DFT results

the reaction SiHF3* → SiHF2* + F* on Mo(111) by non-spin-polarized r2SCAN+rVV10//rev-vdW-DF2 in VASP (remark: the same calculation in rev-vdW-DF2 missed its lab check; these minima needn't be the lowest) => forward activation energy from the local minimum immediately preceding the transition state 0.099 eV, reverse barrier height measured from the first local minimum past the saddle point 1.374 eV
the reaction HCN* → CH* + N* on PtSi(011) by non-spin-polarized r2SCAN+rVV10//rev-vdW-DF2 (remark: the same calculation in rev-vdW-DF2 missed its lab check; these minima needn't be the lowest) => forward activation energy from the local minimum immediately preceding the transition state 0.677 eV, reverse barrier height measured from the first local minimum past the saddle point 1.106 eV
reaction Al(C₂H₅)₂F* → Al(C₂H₅)₂* + F* on NiAl(110) by non-spin-polarized r2SCAN+rVV10//rev-vdW-DF2 (remark: the same calculation in rev-vdW-DF2 missed its lab check; these minima needn't be the lowest) => forward activation energy from the local minimum immediately preceding the transition state 0.563 eV, reverse barrier height measured from the first local minimum past the saddle point 0.011 eV
the reaction cyclo[CH(SiH2)CHCHCHCH]* → (Cp)* + SiH2* on CoSi(100) by non-spin-polarized r2SCAN+rVV10//rev-vdW-DF2 in VASP (remark: the same calculation in rev-vdW-DF2 missed its lab check; these minima needn't be the lowest) => forward activation energy from the local minimum immediately preceding the transition state 0.567 eV, reverse barrier height measured from the first local minimum past the saddle point 0.239 eV
reaction SiH₂I₂* → SiH₂I* + I* on CoSi₂(111) by non-spin-polarized r2SCAN+rVV10//rev-vdW-DF2 in VASP (remark: the same calculation in rev-vdW-DF2 missed its lab check; these minima needn't be the lowest) => forward activation energy from the local minimum immediately preceding the transition state 0.154 eV, reverse barrier height measured from the first local minimum past the saddle point 1.319 eV
splitting of CCHCC* into co-products CHC* and C2* on the (211) face of iridium by non-spin-polarized r2SCAN+rVV10//rev-vdW-DF2 (remark: the same calculation in rev-vdW-DF2 missed its lab check; these minima needn't be the lowest) => forward activation energy from the local minimum immediately preceding the transition state 0.587 eV, reverse barrier height measured from the first local minimum past the saddle point 0.829 eV
reaction HCO* → CO* + H* on CoAl(110) by non-spin-polarized r2SCAN+rVV10//rev-vdW-DF2 in VASP (remark: the same calculation in rev-vdW-DF2 missed its lab check; these minima needn't be the lowest) => forward activation energy from the local minimum immediately preceding the transition state 0.780 eV, reverse barrier height measured from the first local minimum past the saddle point 1.631 eV
reaction TiH(NH₂)F* → Ti(NH₂)F* + H* on TiN(100) by non-spin-polarized r2SCAN+rVV10//rev-vdW-DF2 (remark: the same calculation in rev-vdW-DF2 missed its lab check; these minima needn't be the lowest) => forward activation energy from the local minimum immediately preceding the transition state 1.147 eV, reverse barrier height measured from the first local minimum past the saddle point 0.429 eV